Calculations on an O atom (bonded to 3 In; 3.95 Å from the defect) at an O vacancy (charge 0; the missing O was bonded to 2 In and 1 Ga; nearest metals Ga at 1.6 Å, In at 2.0 Å, In at 2.6 Å, In at 3.1 Å and In at 3.4 Å) in indium gallium oxide (amorphous, 2 In per 1 Ga) with r²SCAN (remark: such values missed their lab check; a learned potential made the glass) yield a ¹⁷O C_Q of 5.59 MHz and a quadrupolar asymmetry parameter η<sub>Q</sub> of 0.34.